Calculated properties

Calculations on gaseous OsCl (name: osmium monochloride) with G0W0@ωB97X-D3(BJ)//ωB97X-D3(BJ) (remark: not checked against measurements) yield a vertical ionization energy from occupied level 7 (counted from the HOMO, degenerate levels as one) of 12.0 eV, a vertical ionization energy from occupied level 8 (counted from the HOMO, degenerate levels as one) of 12.9 eV, a vertical ionization energy from occupied level 9 (counted from the HOMO, degenerate levels as one) of 13.5 eV, a vertical ionization energy from occupied level 10 (counted from the HOMO, degenerate levels as one) of 13.9 eV and a vertical ionization energy from occupied level 11 (counted from the HOMO, degenerate levels as one) of 24.8 eV.
Calculations on a regular As-As bond with added 2 H (charge 0; 1.2 Å into the In0.5Ga0.5As from the interface; nearest its centre are As at 1.2 Å, H at 1.4 Å and In at 2.5 Å) in a stack of Al₂O₃ on the As-terminated In₀.₅Ga₀.₅As(001) surface with PBEsol on HSE06 geometries (remark: atoms' shifts narrowly missed their lab check; one small model of the interface; the alloy is an ordered stand-in; atoms move off their sites) yield a defect-induced initial-state Al 2p core-level shift for one atom 3.3 Å from the defect center of 0.13 eV, a defect-induced initial-state As 3d core-level shift for one atom 3.6 Å from the defect center of 0.16 eV, a defect-induced initial-state As 3d core-level shift for one atom 3.7 Å from the defect center of 0.16 eV, a defect-induced initial-state O 1s core-level shift for one atom 3.8 Å from the defect center of 0.10 eV, a defect-induced initial-state In 3d core-level shift for one atom 4.0 Å from the defect center of 0.06 eV and a defect-induced initial-state In 3d core-level shift for one atom 4.2 Å from the defect center of 0.06 eV.
With transition-state theory on r²SCAN+rVV10 with PBEsol's prefactor, we obtain for a single Ni adatom at an A step (with a square microfacet) of Ti(0001) (remark: this method missed its lab check on barriers; the prefactor is assumed, and may be tenfold off) a rate constant k(25 °C) per path for descent of the step by the exchange mechanism of 1.9e+08 s⁻¹, a rate constant k(100 °C) per path for descent of the step by the exchange mechanism of 1.3e+09 s⁻¹, a rate constant k(250 °C) per path for descent of the step by the exchange mechanism of 1.2e+10 s⁻¹ and a rate constant k(400 °C) per path for descent of the step by the exchange mechanism of 4.1e+10 s⁻¹.
With r²SCAN + Landauer transport, we obtain for H at the Σ5 symmetric tilt GB in bcc W with boundary plane (310) and tilt axis [001] (interstitial, 1.26 solute atoms per nm²) (remark: this method missed its lab check on pure metals' clean boundaries; may not be converged) a ΔRA relative to the clean boundary of -0.010 fΩ m², a resistance-area product of 1.12 fΩ m², a ⟨R⟩, average electron reflection probability of 49.4 % and an area-normalised Landauer conductance, G/A of 0.4403 ×10¹⁵ S/m².
Calculations on a surface Ge atom (bonded to 3 Ge, and to S of the adsorbate; 0.6 Å below the adsorbate-free surface's top heavy atom) beside intact adsorbed BuSH on clean (100) surface of germanium with p(2×2) ordering of buckled dimers (coverage 0.78 per nm²) with r²SCAN ΔSCF on r²SCAN+rVV10 geometries (remark: its lab check passed, but had no case like this; a 3p hole stands in for the 3d one) yield an EB(Ge 3d5/2) (adsorbate-free surface E_vac = 0, calibrated to one experimental line) of 34.12 eV, a Ge 3d5/2 core-level shift with respect to the substrate line of 0.32 eV, a Ge 3d5/2 BE shift from the substrate line (initial-state part only) of 0.22 eV and a final-state contribution to the Ge 3d5/2 core-level shift relative to the substrate peak of 0.10 eV.
Calculations on an O atom (bonded to 4 Zn; 3.99 Å from the defect) at an O vacancy (charge +2; the missing O was bonded to 4 Zn; nearest metals Zn at 2.3 Å, Zn at 2.4 Å, Zn at 2.6 Å, Zn at 3.3 Å and Zn at 3.4 Å) in amorphous Ga-Zn oxide (Ga:Zn = 1:5) with HSE06 on r²SCAN geometries (remark: such values missed their lab check; a learned potential made the glass) yield a C_Q (e²qQ/h) of ¹⁷O of 0.82 MHz.
Calculations on a Zn atom (bonded to 5 O and 1 H; to 5 O without the defect; 1.86 Å from the defect) at an O vacancy holding two H (charge 0; as two H on metals; the missing O was bonded to 3 Ga and 1 Zn; nearest metals Ga at 1.7 Å, Ga at 2.0 Å, Ga at 2.4 Å, Zn at 2.7 Å and Ga at 3.5 Å) in amorphous In-Ga-Zn oxide (In:Ga:Zn = 1:4:1) with r2SCAN (remark: not checked against measurements; a learned potential made the glass; with the core hole its sign may differ) yield an initial-state Zn 1s core-level binding energy shift relative to the Zn average in the defect-free film of 0.11 eV and a Zn 1s binding energy shift without final-state effects, relative to the same atom in the absence of the defect of -0.19 eV.
Calculations on an O atom (bonded to 4 Zn; 2.74 Å from the defect) at interstitial H (charge -1; as H on metal; nearest metals Zn at 1.6 Å, Zn at 1.8 Å, Ga at 2.5 Å, Zn at 3.1 Å and Zn at 3.3 Å) in amorphous In-Ga-Zn oxide (In:Ga:Zn = 1:3:6) with r2SCAN (remark: such values missed their lab check; a learned potential made the glass; usually not the lowest form at this charge; the sign means little, as η is near 1) yield a C_Q (e²qQ/h) of ¹⁷O of -1.30 MHz and an asymmetry parameter of the nuclear quadrupole interaction of 0.92.
Calculations on an O atom (bonded to 1 Ga and 2 Zn; 2.97 Å from the defect) at interstitial H (charge +1; as a hydroxyl; nearest metals Ga at 2.4 Å, Ga at 2.4 Å, Zn at 2.5 Å, Zn at 2.6 Å and Zn at 2.9 Å) in amorphous ternary oxide containing gallium and zinc in a mole ratio of 1 to 1 with LAK on r²SCAN geometries (remark: such values missed their lab check; a learned potential made the glass) yield a C_Q (e²qQ/h) of ¹⁷O of 3.08 MHz.
Calculations on a Pd-on-Ga substitution (PdGa) in beta-gallium(III) oxide (octahedral Ga site, charge +1, no free-carrier scattering, 1e20 defects/cm³) with r²SCAN + T-matrix and Boltzmann transport (remark: this method missed its lab check on dopants that give free carriers; the defect's scattering is probably a little low) yield an average phonon-defect scattering rate at 1.5 THz due to force-constant changes only of 0.55 ns⁻¹, an average phonon-defect scattering rate at 2 THz due to force-constant changes only of 2.1 ns⁻¹, an average phonon-defect scattering rate at 3 THz due to force-constant changes only of 8.8 ns⁻¹, an average phonon-defect scattering rate at 4 THz due to force-constant changes only of 32 ns⁻¹ and an average phonon-defect scattering rate at 6 THz due to force-constant changes only of 50 ns⁻¹.
Calculations on the gas-phase dissociation AsCl2(SMe)⁺ → AsCl2 + SMe⁺ (rearranged) with ωB97M-V//ωB97X-D3(BJ) (remark: not checked against measurements) yield a 0 K dissociation energy of 1.17 eV.
Calculations on an O atom (bonded to 3 In; 3.35 Å from the defect) at interstitial H (charge -1; as H on metal; nearest metals In at 1.8 Å, In at 2.0 Å, In at 3.1 Å, In at 3.2 Å and In at 3.2 Å) in a-In₂O₃ with HSE06 on r²SCAN geometries (remark: such values missed their lab check; a learned potential made the glass; usually not the lowest form at this charge) yield a C_Q (e²qQ/h) of ¹⁷O of 6.05 MHz.
With PBEsol + dilute-defect thermodynamics, we obtain for Mo_Si–Si_i complex in tetragonal molybdenum disilicide in I4/mmm (lowest such form found) (remark: not checked against measurements; may not be converged with the cell's size) an effective formation energy at 300 °C in the stoichiometric crystal of 8.70 eV, an Arrhenius formation energy at 300 °C in Mo-rich material (0.2 at.% excess Mo) of 5.37 eV and an Arrhenius formation energy at 300 °C in Si-rich material (0.2 at.% excess Si) of 11.08 eV.
With PBEsol on r²SCAN+rVV10 geometries, we obtain for a capacitor at V = 0 (film: wurtzite Ga₀.₆₇Sc₀.₃₃N (0001), both electrodes: TiC (111) with C termination) (8 cation planes thick, ordered alloy with zigzag chains of the rarer cation, rock-salt TiC strained to fit the film, single domain) (remark: not checked against measurements; the electrode is strained by up to 6.3%; an electrode reconstructed; an interface reacted) an Ez in the film (+z along the out-of-plane polarization) of 0.7 MV/cm.
With r²SCAN+rVV10, we obtain for one H2O molecule on free-standing graphene with a trivacancy (remark: r2SCAN+rVV10 missed its lab check on the few such cases measured; bonds of the sheet break open; one such state, which may not be the lowest) a dissociative chemisorption energy relative to the free gas molecule of -3.59 eV.
Calculations on Mg-substituted BAs (F-43m, 1.56% Mg occupancy on the B site, 5.7×10²⁰ cm⁻³) (periodic array of neutral dopants, at the undoped r2SCAN lattice, no spin-orbit coupling) with LAK on r²SCAN geometries (remark: not checked against measurements) yield a number of free holes per dopant atom of 1.
With HSE06, we obtain for Cl on O's site next to Ga on Al's site in α-Al2O3 in R-3c (in its lowest form at each charge) (remark: the supercell may bias an open shell's anisotropy; not checked against measurements) a change in defect formation energy at +1.5% volumetric strain under hydrostatic deformation, charge state +2, Fermi level at the VBM of -399 meV, a formation enthalpy change of the defect in charge state +2 with +2% equibiaxial strain in the (001) plane, Fermi energy at the valence-band edge of -522 meV, an E_form(ε = -1%) − E_form(ε = 0), uniaxial σ ∥ [100], q = +2, EF = EV, lowest-energy orientation of 154 meV and an E_form(ε = +1%) − E_form(ε = 0), uniaxial σ ∥ [100], q = +2, EF = EV, lowest-energy orientation of -110 meV.
Calculations on the band of the Si-O stretch of OH bonded to Hf and Si (one mode per cell) at the reacting site after the step O-Hf(NEtMe)(OH)2* + H2O → O-Hf(OH)3* + HNEtMe (earlier: Hf(NEtMe)4 binds at O-H and loses NEtMe as HNEtMe, then H2O replaces the grafted group's NEtMe with OH, releasing HNEtMe (twice)) on SiO₂(101) (α-cristobalite, 4.9 single silanols/nm²) (1.6 nm² cell) with r²SCAN+rVV10 (remark: not checked against measurements; the product may have lower forms) yield a surface-normal component of the infrared intensity per cell of 42 km/mol.
With r²SCAN+rVV10, we obtain for the removal of one surface atom as Al(g) on N adsorbed on clean Al(100), coverage 18.9 nm⁻² (1.27 nm² cell) (remark: not checked against measurements; a rebuilt layer, which a real surface needn't reach; an upper bound) a minimum removal energy over the sites sampled, any ligands coming from the surface of 4.03 eV.
Calculations on SiHCl3 adsorbed on Co/Si-terminated CoSi(100) precovered with 3.2 Me-amd per nm² (1.56 nm² cell, Me-amd: N,N'-dimethylacetamidinate) with r²SCAN+rVV10//rev-vdW-DF2 (remark: the same calculation in rev-vdW-DF2 missed its lab check on clean surfaces; the layer has a lower arrangement that the search missed; the slab's lower magnetic state isn't used) yield an adsorption energy, with more negative values meaning stronger binding of -0.59 eV.
With HSE06 ΔSCF on r²SCAN geometries, we obtain for a La–F defect pair (LaZr–FO) in ordered Hf₀.₅Zr₀.₅O₂ in Pc (polar orthorhombic phase, Hf and Zr in alternate (001) planes, charge 0, on the O site with 2 Zr at 2.04 to 2.16 Å and 1 Hf at 2.13 Å, atom: Hf with 6 O at 2.04 to 2.29 Å and 1 F at 2.11 Å, 2.1 Å from the defect) (remark: such values missed their lab check, which had only other elements; the frozen core may make Hf's shifts 10 to 20% too large) a Hf 4f core-level binding energy shift from the defect-free crystal of 0.16 eV.
With LAK on r²SCAN geometries, we obtain for a Ga atom (neighbours O at 1.80, 1.84, 1.87 and 1.92 Å; nearest metal Zn at 2.91 Å; 5.99 Å from the defect) at an O vacancy holding one H (charge 0; as H on metal; the missing O was bonded to 2 In and 2 Zn; nearest metals Zn at 1.8 Å, In at 2.1 Å, Zn at 2.5 Å, In at 2.5 Å and Zn at 3.7 Å) in amorphous InGaZnO_x (In/Ga/Zn molar ratio 3/1/1) (remark: a learned potential made the glass; it may ionize in a larger cell; this form is never the stable one in HSE06) a s-projected atomic spin population (PAW sphere) of 0.007 electrons, a p-electron spin moment of the atom within its PAW sphere of 0.005 electrons and an on-site d spin population (PAW sphere) of 0.001 electrons.
Calculations on a C atom (in CH3; bonded to 3 H, and to Si of the surface) of reacted GaMe3 (split into C2H6Ga (on Si) and CH3 (on Si)) on bare Si(111), with adatoms and rest atoms (2×2) (coverage 0.65 per nm²) with r²SCAN+rVV10 (remark: the real surface's full reconstruction is left out; other products may be lower) yield a bonded C–H distance of 1.09 angstrom, an adsorbate–surface C–Si bond length of 1.88 angstrom and a height above the topmost non-hydrogen atom of the adsorbate-free surface of 2.1 angstrom.
With HSE06, we obtain for a Mg-on-Ge substitution (MgGe) in α-quartz germania (net spin 4 μB at charge +2 and 3 μB at charge +1, in a metastable form at charge +2 and +1) (remark: the same atoms are lower as another defect; such values missed their lab check) a lattice relaxation energy in charge state +2, starting from the relaxed structure of charge state +1 of 1.03 eV, a Huang–Rhys factor for lattice relaxation after the charge-state change +1 → +2, evaluated in charge state +2 of 34, an effective phonon energy at charge +2, +2/+1 configuration coordinate of 24 meV, a lattice relaxation energy in charge state +1, starting from the relaxed structure of charge state +2 of 0.94 eV, a Huang–Rhys factor for lattice relaxation after the charge-state change +2 → +1, evaluated in charge state +1 of 26 and an effective phonon energy at charge +1, +2/+1 configuration coordinate of 28 meV.